r2SCAN+rVV10 run on SF₆ on an a-InGaZnO₄ surface with an OH density of 6.9 nm⁻², non-dissociative adsorption, θ = 0.86 nm⁻² (remark: not checked against measurements; one small patch, and a learned potential made the glass; the surface is metastable, as it has a lower form) finished: adsorption energy (negative if bound) = -0.41 eV
CCSD(T)//ωB97X-D3(BJ) run on TiO(OH)⁻ formation through loss of neutral OH in DEA to gaseous TiO(OH)₂ (remark: not checked against measurements; some of this molecule's thresholds have a large triples correction; a ground state's spin is unsure) finished: thermochemical threshold energy at 0 K = 4.33 eV
ωB97X-D3(BJ) run on gaseous TaCl4(SMe)⁻, doublet, anion of: tetrachloro(methanethiolato)tantalum finished: largest Cl-Ta-S angle = 115 degrees
r2SCAN+rVV10 run on clean (0001) surface of ruthenium, reaction Ti(NMe2)4 → C8H23N4Ti* + H* (by C-H scission; Ti(NMe2)4 = tetrakis(dimethylamido)titanium) at a full inhibitor layer of bis(dimethylamino)dimethylsilane (bound by SiMe2(NMe2)2 → SiC6H17N2* + ½ H2; 1.9 per nm²), 1.57 nm² supercell (remark: not checked against measurements; the inhibitors move aside, over an unknown barrier) finished: transition-state energy (relative to the separated reactants) = 0.52 eV, activation barrier (from the adsorbed state) = 1.22 eV, shift of the transition-state energy by the inhibitor (inhibited less uninhibited surface, each at its best site) = 3.87 eV, reaction energy (from the separated reactants to the adsorbed products) = 0.04 eV
r2SCAN ΔSCF on r2SCAN+rVV10 geometries run on hydroxylated m-HfO₂(1̄11) with terminal and bridging OH coverages of 2.3 and 2.3 nm⁻², C atom (bonded to 3 H and S) of intact adsorbed MeSH, adsorption density 0.76 nm⁻² (remark: not checked against measurements) finished: core-level C 1s binding-energy shift (relative to C bonded to 3 H and S in gaseous MeSH) = -1.13 eV, initial-state part of the C 1s shift (relative to C bonded to 3 H and S in gaseous MeSH) = 0.23 eV, final-state (screening) part of the C 1s shift (relative to C bonded to 3 H and S in gaseous MeSH) = -1.36 eV
r2SCAN+rVV10 run on In-substituted wurtzite Al₀.₆₇Sc₀.₃₃N (2.08% cation-site substitution), unstressed, disorder represented by a single Al₃₁Sc₁₆InN₄₈ quasirandom cell finished: mean Born effective charge of N (perpendicular to c) = -2.76 e, mean Born effective charge of N (along c) = -2.93 e
harmonic transition-state theory on r2SCAN+rVV10//rev-vdW-DF2 run on SiHBr(a) → SiH(a) + Br(a) on the Si-terminated (112) face of the tetragonal polymorph of MoSi₂ (remark: the same calculation in rev-vdW-DF2 missed its lab check on barriers; the surface itself rearranges) finished: log10 of the backward rate constant in s⁻¹ (300 °C, per site at unit coverages) = 6.7
LC-ωPBE-D3(BJ)/SMD//B3LYP-D4 run on wet-etch step in which H₃PO₄ in water breaks the Si-O bond of the SiO₂ cluster model Si(OSiH₃)(OH)₂-OSiH₃, extra explicit waters: 3, etchant: 1 M, mechanism: associative (remark: this method missed its lab check; in ωB97M-V/SMD it lies below a neighboring minimum, so is no barrier from that side) finished: Gibbs energy of the first transition state relative to the separated reactants (Si-O forms and H transfer, 25 °C) = 56.4 kJ/mol, Gibbs energy of the third transition state relative to the separated reactants (Si-O breaks, 25 °C) = 55.9 kJ/mol
G₀W₀@r2SCAN + r2SCAN relaxation energies run on rutile SnO2 in P42/mnm, interstitial N (remark: a lower state may be missing; a charge may not be stable; the host's gap may be too narrow; not converged with the cell's size; not checked against measurements) finished: transition level above valence band (+2/+1) = 1.30 eV, transition level above valence band (+1/0) = 1.61 eV
r2SCAN on HSE06 geometries run on MgO (magnesium oxide), (V_Mg–V_Mg) defect complex, charge -2, spin 1, about D2h symmetry finished: net spin on all the Mg atoms = -0.02 electrons, net spin on all the O atoms = 2.02 electrons
ωB97M-V/SMD//B3LYP-D4 run on aqueous Si–O cleavage reaction between NH₂OH (reacting at its O site) and Si(OH)₂F-OSi(OH)₃ (a molecular model of SiO₂), extra explicit waters: 3, etchant: 1 M, mechanism: associative (remark: this method missed its lab check) finished: electronic energy of the reactant complex relative to the separated reactants = -70.3 kJ/mol, electronic energy of the first transition state relative to the separated reactants (Si-O forms) = -58.6 kJ/mol, electronic energy of the first intermediate relative to the separated reactants (adduct) = -82.2 kJ/mol, electronic energy of the second transition state relative to the separated reactants (3 H transfers) = -3.2 kJ/mol, electronic energy of the second intermediate relative to the separated reactants (adduct) = -7.1 kJ/mol, electronic energy of the third transition state relative to the separated reactants (Si-O breaks) = -2.2 kJ/mol
B2GP-PLYP-D3(BJ)//ωB97X-D3(BJ) run on the gas-phase dissociative electron attachment e⁻ + BCl2(NH2) → BCl(NH2) + Cl⁻ (remark: not checked against measurements) finished: thermochemical threshold energy at 0 K = 1.60 eV
rev-vdW-DF2//r2SCAN+rVV10 run on Co(CO)3(NO) adsorbed on amorphous Al2O3 with 7.2 OH per nm², coverage 0.90 per nm², intact (remark: not checked against measurements; one small patch, and a learned potential made the glass; the surface is metastable, as it has a lower form) finished: adsorption energy (negative if bound) = -0.52 eV
ωB97X-D3(BJ) run on gaseous NbCl5(AsH3)⁺, doublet, in loosely held pieces, cation of: (arsine)pentachloroniobium (remark: DFT may falsely share the charge between the ion's pieces) finished: Hirshfeld charge on the Nb atom = 0.77 e, least positive Hirshfeld charge on one Cl atom = -0.12 e, most positive Hirshfeld charge on one Cl atom = -0.03 e, Hirshfeld spin population on the Nb atom = 0.02, lowest Hirshfeld spin population on one Cl atom = 0.01, highest Hirshfeld spin population on one Cl atom = 0.26
HISS run on H interstitial in an amorphous Ga-Zn mixed oxide (Ga:Zn = 1:1 by moles of metal) (remark: a learned potential made the glass; not checked against measurements) finished: standard deviation over sites of the lowest single-hop barrier (charge +1, the proton moves to another O) = 0.32 eV
LAK on r2SCAN geometries run on amorphous Ga₂O₃, Ga atom (neighbours O at 1.86, 1.89, 1.89, 1.97 and 2.04 Å; nearest metal Ga at 2.93 Å; 2.09 Å from the defect) at an O vacancy (charge +2; the missing O was bonded to 3 Ga; nearest metals Ga at 2.1 Å, Ga at 2.1 Å, Ga at 2.3 Å, Ga at 2.7 Å and Ga at 3.1 Å) (remark: such values missed their lab check; a learned potential made the glass) finished: quadrupole coupling C_Q of ⁷¹Ga = -14.2 MHz, field-gradient asymmetry η = 0.74